PBEsol run on CoNi4Cu5 (P-6m2, No. 187) (remark: doubtful) finished: net magnetic moment = 0.17 μB per atom